{"compound": "trigonal AuPt2Te3", "space_group": "P-3m1, trigonal", "system": "Se replacing Te, 1 in 18", "method": "optPBE-vdW", "remark": "doubtful: it includes the strain energy of another functional's geometry", "substitutional energy [eV]": 0.00}
{"compound": "orthorhombic Zn3AgAu4Ba2", "space_group": "C222, orthorhombic", "system": "Al replacing Zn (4-fold site), 1 in 9", "method": "PBEsol", "lattice parameter a [Å]": 6.545, "lattice parameter b [Å]": 6.629, "cell parameter along the c axis [Å]": 10.32, "average distance from the dopant site to its 4 nearest neighbors [Å]": 2.649, "relative change in volume per atom [%]": 0.067}
{"compound": "monoclinic NiCoZr2(010) surface", "space_group": "P21/m, monoclinic", "system": "4.0 Å film", "method": "HSE06", "remark": "doubtful: it includes the strain energy of another functional's geometry", "surface energy γ [J/m^2]": 1.98}
{"compound": "monoclinic Ga3As2Sb", "space_group": "P21, monoclinic", "system": "Si replacing Ga (site 1 of 3), 1 in 12", "method": "HSE06", "calculated maximum gap around the Fermi energy [eV]": 0.492, "calculated E_gap (HOMO-LUMO) [eV]": 0.000}